{"formula": "non-crystalline In–Ga–Zn oxide with [In]:[Ga]:[Zn] = 3:1:2", "case": "Zn atom (bonded to 4 O; 2.83 Å from the defect) at interstitial H (charge +1; as a hydroxyl; nearest metals Zn at 2.2 Å, Ga at 2.5 Å, Ga at 2.8 Å, Zn at 2.8 Å and In at 3.0 Å)", "xc": "HSE06 on r2SCAN geometries", "remark": "such values missed their lab check; a learned potential made the glass", "C_Q (e²qQ/h) of ⁶⁷Zn [MHz]": 16.4}
{"formula": "glassy InGaZnO₄", "case": "Zn atom (bonded to 5 O; 3.40 Å from the defect) at interstitial H (charge -1; as H on metal; nearest metals Ga at 1.6 Å, Zn at 1.8 Å, Ga at 2.9 Å, In at 3.0 Å and Ga at 3.2 Å)", "xc": "HSE06 on r2SCAN geometries", "remark": "such values missed their lab check; a learned potential made the glass; usually not the lowest form at this charge; the sign means little, as η is near 1", "C_Q (e²qQ/h) of ⁶⁷Zn [MHz]": 15.9}
{"formula": "amorphous In-Ga-Zn oxide (In:Ga:Zn = 4:2:3)", "case": "Zn atom (bonded to 4 O; 3.28 Å from the defect) at interstitial H (charge -1; as H on metal; nearest metals In at 1.8 Å, In at 2.0 Å, Ga at 2.8 Å, Zn at 3.3 Å and Zn at 3.4 Å)", "xc": "LAK on r2SCAN geometries", "remark": "such values missed their lab check; a learned potential made the glass; usually not the lowest form at this charge; includes a lasting rearrangement of the glass", "C_Q (e²qQ/h) of ⁶⁷Zn [MHz]": 27.7}
{"formula": "non-crystalline In–Ga–Zn oxide with [In]:[Ga]:[Zn] = 1:1:4", "case": "Zn atom (bonded to 4 O; 2.85 Å from the defect) at an O vacancy holding one H (charge +1; as H on metal; the missing O was bonded to 1 Ga and 2 Zn; nearest metals Ga at 1.7 Å, Zn at 1.9 Å, Zn at 2.9 Å, Ga at 3.4 Å and Zn at 3.4 Å)", "xc": "LAK on r2SCAN geometries", "remark": "such values missed their lab check; a learned potential made the glass; the sign means little, as η is near 1", "C_Q (e²qQ/h) of ⁶⁷Zn [MHz]": 38.6}
{"formula": "a-In-Zn-O (cation ratio In:Zn = 1:3)", "case": "Zn atom (bonded to 5 O at 2.08 to 2.17 Å), quenched structure 3, no defects", "xc": "LAK on r2SCAN geometries", "remark": "such values missed their lab check; a learned potential made the glass", "C_Q (e²qQ/h) of ⁶⁷Zn [MHz]": 20.9}
{"formula": "a-Ga-Zn-O (cation ratio Ga:Zn = 1:2)", "case": "Zn atom (bonded to 4 O; 2.99 Å from the defect) at interstitial H (charge -1; as a hydroxyl; nearest metals Ga at 2.4 Å, Zn at 2.5 Å, Zn at 2.5 Å, Zn at 2.6 Å and Zn at 3.0 Å)", "xc": "LAK on r2SCAN geometries", "remark": "such values missed their lab check; a learned potential made the glass; it may ionize in a larger cell; metals trap two of the electrons, and in HSE06 such forms are almost never as stable as charge +1", "C_Q (e²qQ/h) of ⁶⁷Zn [MHz]": -17.4}
{"formula": "amorphous In-Zn oxide (In:Zn = 5:1)", "case": "Zn atom (bonded to 5 O; 3.53 Å from the defect) at an O vacancy (charge 0; the missing O was bonded to 3 In; nearest metals In at 1.9 Å, In at 2.5 Å, In at 2.5 Å, In at 3.1 Å and In at 3.3 Å)", "xc": "LAK on r2SCAN geometries", "remark": "such values missed their lab check; a learned potential made the glass; it may ionize in a larger cell", "C_Q (e²qQ/h) of ⁶⁷Zn [MHz]": 32.8}
{"formula": "non-crystalline In–Ga–Zn oxide with [In]:[Ga]:[Zn] = 1:1:2", "case": "Zn atom (bonded to 6 O; to 5 O without the defect; 2.51 Å from the defect) at interstitial H (charge -1; as a hydroxyl; nearest metals Zn at 2.5 Å, Zn at 2.5 Å, Zn at 2.6 Å, Ga at 2.7 Å and In at 2.8 Å)", "xc": "r2SCAN meta-GGA", "remark": "such values missed their lab check; a learned potential made the glass; metals trap two of the electrons, and in HSE06 such forms are almost never as stable as charge +1; includes a lasting rearrangement of the glass", "C_Q (e²qQ/h) of ⁶⁷Zn [MHz]": 19.4, "asymmetry parameter η of the electric field gradient tensor": 0.38}